Formula, Symmetry, Functional, ρ [g cm⁻³], Nearest-neighbor distance averaged over all atoms [Å], Cell parameter a [Å], Unit-cell edge length c [Å], Average nearest-neighbor distance at the 6-coordinate Nb site [Å]
NbHf3Se2Te6, "P3m1, no. 156", rev-vdW-DF2, 7.659, 2.807, 3.782, 27.16, 2.754